First-principles data

low-density non-crystalline InGaZnO$_{4}$ (mass density 5.53 g/cm³), Zn atom (bonded to 4 O at 1.91 to 1.98 Å), defect-free, quenched sample 6 / HSE06 on r²SCAN geometries (remark: such values missed their lab check; a learned potential made the glass; the sign means little, as η is near 1) / quadrupole coupling C_Q of ⁶⁷Zn -13.3 MHz